According to HSE06, C on Al's site next to a vacancy of Al in α-Al2O3 in R-3c (charge +2, spin 2, about C1 symmetry, nucleus: Al with 6 O at 1.82 to 2.05 Å, 1.89 Å from the atom with the most spin) (remark: the ground state is unsure) has a quadrupole coupling constant CQ(²⁷Al) of -4.55 MHz, a η_EFG of 0.15, a Voronoi atomic spin population ρ of -0.008 electrons, a l = 0 projected spin population in the atom's PAW sphere of -0.003 electrons, an integrated p spin density inside the atomic PAW sphere of -0.005 electrons and a d contribution to the site's PAW-sphere spin magnetisation of -0.001 electrons.